Calculated properties

Co/Si-terminated CoSi₂(110) with adsorbed HI / detailed balance with unit sticking on optB88-vdW//rev-vdW-DF2 (remark: the same calculation in rev-vdW-DF2 missed its lab check on binding energies; some starts fell apart, so it may be short-lived) / base-10 logarithm of the desorption rate constant in s⁻¹ at 200 °C: 9.1 / base-10 logarithm of the desorption rate constant in s⁻¹ at 300 °C: 9.9 / base-10 logarithm of the desorption rate constant in s⁻¹ at 400 °C: 10.6
cyclo-CH₂CH₂CH₂CH₂CHCH adsorbed on Mo(111) / detailed balance with unit sticking on rev-vdW-DF2 (remark: this method missed its lab check on binding energies) / base-10 logarithm of the desorption rate constant in s⁻¹ at 200 °C: 0.5 / base-10 logarithm of the desorption rate constant in s⁻¹ at 300 °C: 3.6 / base-10 logarithm of the desorption rate constant in s⁻¹ at 400 °C: 5.7
CH₄/Rh(111) adsorption system / detailed balance with unit sticking on optB88-vdW//rev-vdW-DF2 (remark: the same calculation in rev-vdW-DF2 missed its lab check on binding energies) / base-10 logarithm of the desorption rate constant in s⁻¹ at 200 °C: 10.8 / base-10 logarithm of the desorption rate constant in s⁻¹ at 300 °C: 10.9 / base-10 logarithm of the desorption rate constant in s⁻¹ at 400 °C: 11.0
CH₃C(CH₂)CCH on Ru/Si-terminated RuSi(110) (CsCl prototype) / detailed balance with unit sticking on optB88-vdW//rev-vdW-DF2 (remark: the same calculation in rev-vdW-DF2 missed its lab check on binding energies) / base-10 logarithm of the desorption rate constant in s⁻¹ at 200 °C: -4.4 / base-10 logarithm of the desorption rate constant in s⁻¹ at 300 °C: -0.1 / base-10 logarithm of the desorption rate constant in s⁻¹ at 400 °C: 2.8
C₂H₂/IrSi(011), Si-terminated, axes b < a < c / detailed balance with unit sticking on r2SCAN+rVV10//rev-vdW-DF2 (remark: the same calculation in rev-vdW-DF2 missed its lab check on binding energies) / base-10 logarithm of the desorption rate constant in s⁻¹ at 200 °C: -9.4 / base-10 logarithm of the desorption rate constant in s⁻¹ at 300 °C: -4.7 / base-10 logarithm of the desorption rate constant in s⁻¹ at 400 °C: -1.5
(CH₃)₃CNH₂/Ir(111) adsorption system / detailed balance with unit sticking on optB88-vdW//rev-vdW-DF2 (remark: the same calculation in rev-vdW-DF2 missed its lab check on binding energies) / base-10 logarithm of the desorption rate constant in s⁻¹ at 200 °C: 1.2 / base-10 logarithm of the desorption rate constant in s⁻¹ at 300 °C: 4.0 / base-10 logarithm of the desorption rate constant in s⁻¹ at 400 °C: 6.0
Al(N(CH₃)₂)3 on Al-terminated Al₃Ti(110) / detailed balance with unit sticking on optB88-vdW//rev-vdW-DF2 (remark: the same calculation in rev-vdW-DF2 missed its lab check on binding energies) / base-10 logarithm of the desorption rate constant in s⁻¹ at 200 °C: -8.3 / base-10 logarithm of the desorption rate constant in s⁻¹ at 300 °C: -3.4 / base-10 logarithm of the desorption rate constant in s⁻¹ at 400 °C: 0.0
CH₂CHCCH/NiSi(010) (Ni/Si-terminated, axis convention b < a < c) / detailed balance with unit sticking on RPBE//rev-vdW-DF2 (remark: the same calculation in rev-vdW-DF2 missed its lab check on binding energies) / base-10 logarithm of the desorption rate constant in s⁻¹ at 200 °C: -4.0 / base-10 logarithm of the desorption rate constant in s⁻¹ at 300 °C: 0.1 / base-10 logarithm of the desorption rate constant in s⁻¹ at 400 °C: 3.0